DFT results

formula & theory & remark & metal gate effective work function [eV] \\
\hline
a-ZrO₂ covered by Ru₃Nb & DFT-r2SCAN & a learned potential made the glass; this method failed a lab check: effective work function on HfO₂ & 4.322 \\